{"formula": "the reaction Sc(Me-amd)Cp2* → Sc(Me-amd)(Cp)* + (Cp)* on Al/Sc-terminated Al3Sc(111) precovered with 3.4 C2H5 per nm²", "case": "2.03 nm² cell, Me-amd: N,N'-dimethylacetamidinate", "xc": "rev-vdW-DF2", "dTS(Sc-C), breaking bond [Å]": 3.01, "imaginary frequency of the transition state (magnitude, rigid slab) [cm-1]": 13, "Bader charge on the adsorbate in the transition state (net) [e]": -0.15, "zero-point energy correction to the forward activation energy [eV]": 0.00}